Computed values

- amorphous indium gallium oxide (3:1 In:Ga) with one O replaced by Cl: HSE06 (relaxed in HSE06) (remark: a learned potential made the glass; not checked against measurements; some sites trap no further electrons; some of its traps are shallow in r2SCAN, and may ionise in a larger cell) standard deviation over sites of the transition level (+1/-1) 0.41 eV
- O vacancy with two H inside, in amorphous InGaZnO (cation ratio In:Ga:Zn = 1:1:4): HSE06 (remark: a learned potential made the glass; not checked against measurements; the RPA puts such levels lower in energy) standard deviation over sites of the transition level (+2/0) 0.21 eV, standard deviation over sites of the transition level (+2/0, after any downhill hop at each charge) 0.23 eV
- oxygen vacancy in 4:1:1 amorphous In-Ga-Zn oxide (In:Ga:Zn cation ratio): HISS (remark: a learned potential made the glass; not checked against measurements; leaves out sites that trap nothing; some of its traps are shallow in r2SCAN, and may ionise in a larger cell) standard deviation over sites of the transition level (+2/0) 0.37 eV, standard deviation over sites of the transition level (+2/0, after any downhill hop at each charge) 0.35 eV, standard deviation over sites of the transition level (+2/0, with both charges kept at one site) 0.36 eV
- F on O's site in amorphous In-Ga-Zn oxide (In:Ga:Zn = 3:1:2): HSE06 (remark: a learned potential made the glass; not checked against measurements; some sites trap no further electrons; some of its traps are shallow in r2SCAN, and may ionise in a larger cell) standard deviation over sites of the transition level (+1/-1) 0.32 eV
- V_O–2H complex in amorphous InGaZnO₄ (quench rate 3 K/ps): HSE06 (remark: a learned potential made the glass; not checked against measurements; the RPA puts such levels lower in energy) standard deviation over sites of the transition level (+2/0) 0.19 eV, standard deviation over sites of the transition level (+2/0, after any downhill hop at each charge) 0.23 eV
- N_O in amorphous In-Ga-Zn-O (In:Ga:Zn = 2:3:1): DD-PBE0 (remark: a learned potential made the glass; not checked against measurements, and a related check on crystals missed) standard deviation over sites of the transition level (+1/-1) 0.26 eV, standard deviation over sites of the transition level above valence band (+1/-1) 0.24 eV
- amorphous indium gallium oxide (In:Ga = 1:2 in atomic ratio) with interstitial hydrogen: HSE06 (relaxed in HSE06) (remark: a learned potential made the glass; not checked against measurements; the RPA puts such levels lower in energy) standard deviation over sites of the transition level (+1/-1, counting only the hydride at -1) 0.20 eV
- amorphous indium zinc oxide (In:Zn = 1:5 in atomic ratio) with interstitial oxygen: HISS (remark: a learned potential made the glass; not checked against measurements, and a related check on crystals missed) standard deviation over sites of the transition level (0/-2) 0.27 eV, standard deviation over sites of the transition level above valence band (0/-2) 0.21 eV